First-principles data

compound & symmetry & case & method & result \\
\hline
(110) tetragonal Cs4TlCl5 surface & I4, tetragonal & 15.1 Å thick film & PBEsol & valence band maximum below the vacuum level 4.92 eV \\
monoclinic Sn3PtS5Se3 & Pm, monoclinic & N_S (site 1 of 5), 1 in every 10 substituted & rVV10 & energy of substitution 2.92 eV \\
orthorhombic BaCaSn & Pnma, orthorhombic & - & PET-OMat-S (machine-learned potential) & ΔH_f -0.68 eV/atom \\
AgC2S2O6F6 & P-1 & sheet, 1 layer & r2SCAN+D3(BJ) & ΔH_f -1.37 eV/atom \\
rhombohedral Na2LaTlI6 & R3, rhombohedral & neutral La_Na (site 2 of 2), 30-atom supercell & r2SCAN & average outward relaxation of the first-neighbor shell around the defect 0.020 Å; maximum host-atom displacement 0.243 Å \\
LaPt4Ni & P-31m & neutral Pt vacancy (8-fold site), 36-atom cell & r2SCAN & electronic DOS in a window of about ±0.4 eV centered on the Fermi energy 0.725 states/eV per atom \\
orthorhombic Cs4Pb2Cl4IBr3 & Amm2, orthorhombic & - & LAK & average electron effective mass 0.36 m0 \\
(10-11) trigonal U2PN2 surface & P-3m1, trigonal & 8.7 Å thick film & PBEsol & DOS spin polarization near E_F 65.97 % \\
MgCd2Se3 & Imm2 & - & HSE06 & calculated smallest valence-to-conduction band gap at the same k-point 2.131 eV \\
(11-20) trigonal FrK2H3 surface & P-3m1, trigonal & 8.3 Å thick film & PBEsol & surface energy σ 0.24 J/m2 \\
tetragonal Ti2MoCo & P4/mmm, tetragonal & Mn_Co, 1 in every 8 substituted & PBEsol & electronic DOS in a window of about ±0.4 eV centered on the Fermi energy 0.899 states/eV per atom; M_tot per cell 0.000 Bohr magnetons; largest atomic spin magnetic moment 0.000 Bohr magnetons \\
Ta7V6 & R-3m & (10-11) surface, 8.6 Å film & HSE12 & calculated VBM–CBM gap 0.00 eV \\